Simulation summary

* TiO2:V (anatase, 4 V in place of Ti plus 1 vacant Ti site per 12 f.u.), lowest-energy configuration found, relaxed to zero stress, space group P1, parent anatase axes with a ≤ b, single domain at 0 K and constant strain: LDA (remark: the same calculation in r2SCAN+rVV10 missed its lab check; the cell is polar, so this may be a frozen ferroelectric's response) smallest principal component of the static permittivity tensor 24.1, intermediate principal static dielectric constant 43.1, largest principal component of the total (electronic + ionic) static dielectric tensor 60.6
* Pd3Be [Cmcm]: RPBE + Boltzmann transport (remark: the same calculation in r2SCAN missed its lab check) ρph along the a axis at 295 K 4.24 micro-ohm cm, electrical resistivity due to phonon scattering at 295 K, current along b 6.34 micro-ohm cm, electron-phonon resistivity at 295 K along [001] 8.84 micro-ohm cm, ρph,avg at 295 K (average over directions) 5.92 micro-ohm cm
* Rh2Si [Pnma], Co2Si-type structure, axes b < a < c, in shear on (010) along [001], other stresses relaxed: r²SCAN volume strain εV under 17.5% applied shear strain 2.8 %, volume strain εV under 21% applied shear strain 3.5 %, volume strain εV under 24.5% applied shear strain 4.1 %, volume strain εV under 28% applied shear strain 4.6 %, volume strain εV under 31.5% applied shear strain 5.0 %
* rutile GeO2, Ga replacing Ge next to Ga replacing Ge, lowest-energy configuration for each charge state: DD-r²SCAN (remark: the pair may not be bound; not checked against measurements) relaxation volume for q = -2, EF at the VBM 7.0 Å³, relaxation volume in charge state -2 with the Fermi level at the conduction band minimum -9.7 Å³, dE_f/dε_∥ ((001) biaxial strain, tension positive, charge state -2, EF = E_VBM) -146 meV/%, dE_f/dε (uniaxial stress ∥ [100], tensile ε > 0, q = -2, EF = E_VBM) -38 meV/%
* monoclinic HfO2 [P21/c], interstitial Ag, charge +2, spin 1/2, about Ci symmetry: r²SCAN on HSE06 geometries total spin-up minus spin-down population of the Ag atoms 0.38 electrons, total spin-up minus spin-down population of the Hf atoms -0.02 electrons, total spin-up minus spin-down population of the O atoms 0.64 electrons
* amorphous Ga-Zn oxide (Ga:Zn = 1:1), Ga atom (bonded to 4 O; 2.93 Å from the defect) at an O vacancy holding two H (charge +2; as one H on metal and a hydroxyl; the missing O was bonded to 2 Ga and 1 Zn; nearest metals Ga at 1.7 Å, Ga at 1.9 Å, Zn at 2.3 Å, Zn at 2.7 Å and Ga at 3.4 Å): r²SCAN (remark: such values missed their lab check; a learned potential made the glass) C_Q(⁷¹Ga) 20.4 MHz, electric field gradient asymmetry parameter 0.69
* dried amorphous SiO2, with strained, exposed Si and 1.4 free OH per nm², reaction O-H* + SiH3(NiPr2) → O-SiH3* + HNiPr2 (first ligand exchange), lateral cell size 1.45 nm²: HSE06-D3(BJ)//r²SCAN+rVV10 (remark: r2SCAN+rVV10 missed its lab check on barriers; a more strongly bound state lies off this path; may bind too strongly, as part of the slab is held; one patch of a glass that a learned potential made; the gas binds more strongly elsewhere, from where a barrier would be higher) energy barrier relative to the adsorbed reactants 0.28 eV
* monoclinic ZrO2 [P2_1/c, No. 14], Nb replacing Zr next to N replacing O, -1 charge state, spin-1/2, at the O site with 4 Zr neighbors at an average distance of 2.21 Å, near-C1 symmetry: HSE06 total spin-up minus spin-down population of the N atoms 0.01 electrons, total spin-up minus spin-down population of the Nb atoms 0.77 electrons, total spin-up minus spin-down population of the O atoms 0.17 electrons, total spin-up minus spin-down population of the Zr atoms 0.06 electrons